F at the Σ17 (410)[001] symmetric tilt grain boundary in fcc Cu, 1.26 solute atoms per nm² by RPBE (remark: the same calculation in r2SCAN missed its lab check) -> segregation energy at the most stable site, relative to the most stable site in bulk Cu (negative = bound) -1.00 eV
Sn diffusion along the coincidence interface of Cu(111) with bcc Ta(110), matched at 14:10 surface cells, rotated by 10.2°, Ta strained by 3.1% and -2.7% by GGA-PBEsol (remark: the same calculation in r2SCAN missed its lab check; an idealized interface) -> segregation energy referenced to the solute's lowest-energy site in bulk Cu (negative values favor segregation) -0.42 eV
interfacial diffusion of Zn at the Cu(111)/Ti(0001) coincidence interface, commensurate 4:3 supercell, rotated 30°, with Ti strained -0.6%/-0.6% by RPBE (remark: the same calculation in r2SCAN missed its lab check; an idealized interface) -> segregation energy referenced to the solute's lowest-energy site in bulk Cu (negative values favor segregation) -0.03 eV